Calculated properties

Within DFT-PBEsol, monoclinic AgAu₃Sn in C2/c is found to have a mean atomic volume of 18.1 Å^3/atom.
Within SOGGA, a (101̄0)-oriented film of WCr₂ (about 8 Å thick, with Mo for the outermost Cr) is found to have a WF of 4.43 eV.